Computed values

## MnPtCu$_2$ (I4/mmm), +1.5% strain applied along the [110] axis
HSE06 results
density of states within about 0.2 eV of the Fermi level: 0.268 states/eV per atom
spin polarisation near the Fermi level: -24.86 %
largest spin moment on one atom: 4.380 μB
energy relative to the unstrained cell: 1.530 meV/atom
uniaxial stress, positive in tension: 2.280 GPa

## Ti3TaIn2 (P4/mmm), at 5 GPa
LAK results
density of states within about 0.2 eV of the Fermi level: 0.569 states/eV per atom

## Y$_2$N (R$\bar{3}$m), same cell size and shape as In$_2$N
HSE06 results
density of states within about 0.2 eV of the Fermi level: 0.590 states/eV per atom

## ordered AgGa$_{1.5}$Al$_{1.5}$ (R32)
PBEsol results
density of states within about 0.2 eV of the Fermi level: 0.338 states/eV per atom

## BaPtZnIn (R3m), +1.5% uniaxial strain along [0001], other dimensions held
LDA results
density of states within about 0.2 eV of the Fermi level: 0.492 states/eV per atom
mean Fermi velocity: 4.816 10⁵ m/s
energy relative to the unstrained cell: 0.956 meV/atom
uniaxial stress, positive in tension: 1.028 GPa

## V$_4$C$_3$ (C2/m)
r2SCAN+SOC results
density of states within about 0.2 eV of the Fermi level: 0.553 states/eV per atom

## CGe$_4$Si (P3m1)
PBEsol results
density of states within about 0.2 eV of the Fermi level: 0.098 states/eV per atom

## NbIrP (P$\bar{6}$2m), same cell size and shape as ZrIrP
r2SCAN results
density of states within about 0.2 eV of the Fermi level: 0.611 states/eV per atom

## CdFe$_2$SiP (I4mm)
vdW-DF-cx results
density of states within about 0.2 eV of the Fermi level: 0.813 states/eV per atom

## SrNiBr$_6$ (R$\bar{3}$m), same cell size and shape as RaNiBr$_6$
rSCAN results
density of states within about 0.2 eV of the Fermi level: 0.364 states/eV per atom

## Ag4RhCu (I422), on the lattice of Mg4RhCu
r2SCAN results
density of states within about 0.2 eV of the Fermi level: 0.392 states/eV per atom

## NbBS (R-3m)
SCAN+rVV10 results
density of states within about 0.2 eV of the Fermi level: 0.187 states/eV per atom